Calculated properties

## BaPd4SbAs2 (space group P4/mmm)
r2SCAN results
remark: metallic, and in good metals electrons carry most of the heat
minimal lattice thermal conductivity (k_min): 0.54 W/(m·K)